Simulation summary

HSE06 run on SnInTi₄C₂ in P6̄m2, neutral Ti vacancy (V(Ti)) (site 1 of 2), supercell of 32 atoms finished: average DOS within approximately ±0.4 eV of the Fermi level = 0.285 states/eV per atom
rVV10 run on MoV₂Se₆ in P1̄, W atom occupying a Mo lattice site (W(Mo)), 1 of 4 replaced finished: average DOS within approximately ±0.4 eV of the Fermi level = 0.487 states/eV per atom
LDA run on CoNbSi in Pnma finished: average DOS within approximately ±0.4 eV of the Fermi level = 0.547 states/eV per atom
r2SCAN+SOC run on IrCr₃ in Pm3̄n finished: average DOS within approximately ±0.4 eV of the Fermi level = 1.295 states/eV per atom
r²SCAN run on Sn₂Al₁₉Pt₂₈La₇ in P1, dopants close together finished: average DOS within approximately ±0.4 eV of the Fermi level = 0.277 states/eV per atom, energy of the pair relative to the two isolated defects = -1.314 eV
r²SCAN run on MnZr₆Si₂ in P31m, neutral Si vacancy (V(Si)), supercell of 27 atoms finished: average DOS within approximately ±0.4 eV of the Fermi level = 1.025 states/eV per atom
BEEF-vdW run on SnAg₃ in I4/mmm, neutral Sn vacancy (V(Sn)), supercell of 32 atoms finished: average DOS within approximately ±0.4 eV of the Fermi level = 0.277 states/eV per atom
r²SCAN run on Sn₅Ga₃Ba₂ in C222, Sb atom occupying a Sn lattice site (Sb(Sn)) (site 1 of 4), 1 of 15 replaced finished: average DOS within approximately ±0.4 eV of the Fermi level = 0.379 states/eV per atom
r²SCAN run on Pt₂Mg₄YSr in Pm finished: average DOS within approximately ±0.4 eV of the Fermi level = 0.526 states/eV per atom
HSE06 run on A15 IrV₃ finished: average DOS within approximately ±0.4 eV of the Fermi level = 0.408 states/eV per atom
GGA-PBEsol run on Sn₂AgLa₅ in I4/mmm, Zn atom occupying an Ag lattice site (Zn(Ag)), 1 of 4 replaced finished: average DOS within approximately ±0.4 eV of the Fermi level = 1.059 states/eV per atom
LDA run on Ti2GaC MAX phase in P63/mmc finished: average DOS within approximately ±0.4 eV of the Fermi level = 0.396 states/eV per atom
TM run on SnPdBaSi₂ in I4mm finished: average DOS within approximately ±0.4 eV of the Fermi level = 0.350 states/eV per atom
r2SCAN+SOC run on Cu3SbSe4 in I-42m, In substituting for Sb, 1 in 4 finished: average DOS within approximately ±0.4 eV of the Fermi level = 0.400 states/eV per atom
v2-sregTM run on Sn₃WS₅Se₃ in Cm finished: average DOS within approximately ±0.4 eV of the Fermi level = 0.403 states/eV per atom
r²SCAN run on InRu₃V₂ in P4/mmm finished: average DOS within approximately ±0.4 eV of the Fermi level = 0.906 states/eV per atom
HSE06 run on BiIn₂Ti₅ in I4/mmm, Tl atom occupying an In lattice site (Tl(In)), 1 of 8 replaced finished: average DOS within approximately ±0.4 eV of the Fermi level = 0.584 states/eV per atom
GGA-PBEsol run on Sn₄Ni₄Ca₃ in I4̄3m finished: average DOS within approximately ±0.4 eV of the Fermi level = 0.619 states/eV per atom
r²SCAN run on Zn₄Ba₄N in I4/mmm, Rb atom occupying a Ba lattice site (Rb(Ba)), 1 of 16 replaced finished: average DOS within approximately ±0.4 eV of the Fermi level = 0.686 states/eV per atom
r²SCAN run on InAu₈ in I4/mmm finished: average DOS within approximately ±0.4 eV of the Fermi level = 0.300 states/eV per atom
r²SCAN run on SnVSe₄ in C2/m finished: average DOS within approximately ±0.4 eV of the Fermi level = 0.392 states/eV per atom, spin polarization near the Fermi level = 59.43 %, maximum site-projected spin moment = 1.381 Bohr magnetons
r²SCAN run on Sn₂InAg₅Au₄ in P3m1, neutral Au vacancy (V(Au)) (site 1 of 4), supercell of 48 atoms finished: average DOS within approximately ±0.4 eV of the Fermi level = 0.303 states/eV per atom
GGA-PBEsol run on PtNiCo₈Ir₂ in C2 finished: average DOS within approximately ±0.4 eV of the Fermi level = 1.326 states/eV per atom, spin polarization near the Fermi level = -29.57 %, maximum site-projected spin moment = 1.700 Bohr magnetons, enthalpy of mixing ΔH_mix from the C2 end members IrCo₄Ni and IrCo₄Pt = 2.866 meV atom⁻¹
r²SCAN run on Ir₂Hf₂La in I4/mmm, Pt atom occupying an Ir lattice site (Pt(Ir)), with 5.56% platinum finished: average DOS within approximately ±0.4 eV of the Fermi level = 0.774 states/eV per atom